Cl diffusion along the Σ3(112)[1-10] symmetric tilt GB in fcc Rh
functional: PBEsol
remark: the same calculation in r2SCAN missed its lab check
substitutional chlorine energy relative to the most stable chlorine state there: 0.00 eV
E(Cl_Rh + V_Rh pair) − E(most stable Cl state there): 0.90 eV
energy of the Cl interstitial/interstitialcy relative to the lowest-energy Cl configuration there: 0.96 eV